{"formula": "amorphous SiO2 surface model (OH coverage = 4.1 nm⁻²)", "case": "band of the bend of OH bonded to Si (mixed with the Si-O stretch of OH bonded to Si; motion of the slab's own bonds; the 4th highest in wavenumber of 4 such; 3 modes per cell), 1.5 nm² supercell", "xc": "r2SCAN+rVV10", "remark": "one small patch, and a learned potential made the glass; less sure, as it couples to atoms that were held", "contrib. of named motion to band [%]": 54}
{"formula": "low-density a-InGaZnO4 (ρ = 5.24 g/cm³)", "case": "In atom (bonded to 5 O; 3.06 Å from the defect) at an O vacancy (charge 0; the missing O was bonded to 1 In, 1 Ga and 1 Zn; nearest metals Zn at 1.7 Å, In at 1.7 Å, Ga at 2.8 Å, In at 3.1 Å and Ga at 3.3 Å)", "xc": "HSE06 on r2SCAN geometries", "remark": "such values missed their lab check, which had only other elements; a learned potential made the glass", "C_Q (e²qQ/h) of ¹¹⁵In [MHz]": 229}
{"formula": "CoH(PF3)2* → Co(PF3)2* + H* on the Si-terminated CoSi2(111) surface", "xc": "optB88-vdW//rev-vdW-DF2", "remark": "the same calculation in rev-vdW-DF2 missed its lab check", "E_a from the adsorbed reactant [eV]": 0.09}
{"formula": "ScAl", "sg": "Pm-3m, no. 221", "case": "scandium–aluminum divacancy", "xc": "r²SCAN", "remark": "this method missed its lab check on diffusion in compounds; uses lower magnetic states in which it wasn't relaxed", "diffusion energy barrier [eV]": 1.26, "E_a of diffusion including the defect formation energy, stoichiometric compound at 300 °C [eV]": 3.00, "migration energy referenced to the lowest-energy metastable state on the migration path [eV]": 0.93}
{"formula": "Ru(acac)2 + O → Ru(CH3C(O)CHC(CH2)O)(acac) + OH (all species adsorbed on Ru(0001))", "case": "acac: acetylacetonate", "xc": "r2SCAN+rVV10//rev-vdW-DF2", "remark": "the same calculation in rev-vdW-DF2 missed its lab check", "reaction barrier referenced to the separately adsorbed reactants [eV]": 1.26}
{"formula": "gas-phase reaction Pt(EtCp)Me3 → PtMe3 + EtCp", "xc": "CCSD(T)//PBE0-D3(BJ)", "remark": "not checked against measurements", "bond strength as the dissociation enthalpy at T = 298 K [kJ mol⁻¹]": 324.4}
{"formula": "reaction of adsorbed cyclo[CCCHCHCHCH] with adsorbed O to adsorbed cyclo[CCCCHCHCH] and OH on Mo(321)", "xc": "harmonic transition-state theory on RPBE//rev-vdW-DF2", "remark": "the barrier may be too low, as DFT didn't follow the whole path", "log10 of the site-normalized forward rate constant in s⁻¹ at unit coverages, 200 °C": -6.1, "log10 of the site-normalized forward rate constant in s⁻¹ at unit coverages, 300 °C": -2.8, "log10 of the site-normalized forward rate constant in s⁻¹ at unit coverages, 400 °C": -0.6, "lg(k_rev/s⁻¹) at 300 °C, site-normalised, unit coverages": 2.2}
{"formula": "CH2F2 adsorbed on Si(111), with one H on each top Si atom", "case": "coverage 0.87 per nm², intact", "xc": "rev-vdW-DF2//r2SCAN+rVV10", "remark": "not checked against measurements", "ΔE_ads (negative means binding) [eV]": -0.13}
{"formula": "a-InGaZnO (In:Ga:Zn = 2:1:2)", "case": "Zn atom (bonded to 5 O; to 4 O without the defect; 1.92 Å from the defect) at an O vacancy (charge +2; the missing O was bonded to 2 In, 1 Ga and 1 Zn; nearest metals Zn at 1.9 Å, Ga at 2.0 Å, In at 2.4 Å, In at 2.6 Å and Ga at 3.3 Å)", "xc": "r²SCAN", "remark": "not checked against measurements; a learned potential made the glass; without the cell's charged background, about 0.2 eV higher per unit of positive charge; with the core hole its sign may differ", "Zn 1s binding energy shift in the initial-state approximation, relative to the Zn mean in the pristine film [eV]": 0.25, "initial-state ΔBE(Zn 1s) vs. the same atom without the defect [eV]": 0.02}
{"formula": "β-Si3N4(0001) slab carrying 6.0 OH and 6.0 NH surface groups per nm²", "case": "reaction O-H* + MoOF4 → O-MoOF3* + HF, 1.50 nm² surface unit cell, gas-phase pressure of 10 Pa", "xc": "transition-state theory on optB88-vdW//r2SCAN+rVV10", "remark": "r2SCAN+rVV10 missed its lab check on sticking probabilities; from a constrained structure, not a true saddle; includes a surface proton's move; the slab has a lower form; with estimated vibrations", "log10 of the site-normalised net rate (s⁻¹) at 150 °C, parallel reactions not considered": -0.7, "log10 of the site-normalised net rate (s⁻¹) at 250 °C, parallel reactions not considered": -0.4, "log10 of the site-normalised net rate (s⁻¹) at 350 °C, parallel reactions not considered": -0.3, "log10 of the site-normalised net rate (s⁻¹) at 450 °C, parallel reactions not considered": -0.2}
{"formula": "a-InGaZnO (In:Ga:Zn = 2:1:1)", "case": "O atom (bonded to 2 In and 1 Ga at 1.88 to 2.20 Å), melt-quench model no. 2, without defects", "xc": "r2SCAN with semicore states", "remark": "such values missed their lab check; a learned potential made the glass", "¹⁷O NMR quadrupolar coupling parameter C_Q [MHz]": 5.35}
{"formula": "alpha-molybdenum disilicide", "xc": "r²SCAN", "remark": "not checked against measurements", "ballistic conductance per unit area across the (001) plane [×10¹⁵ S/m²]": 0.120, "ballistic conductance per unit area across the (100) plane [×10¹⁵ S/m²]": 0.108, "ballistic conductance per unit area across the (110) plane [×10¹⁵ S/m²]": 0.113, "ballistic conductance per unit area across the (101) plane [×10¹⁵ S/m²]": 0.126, "ballistic conductance per unit area across the (111) plane [×10¹⁵ S/m²]": 0.121, "orientation-averaged ballistic conductance per unit area [×10¹⁵ S/m²]": 0.127}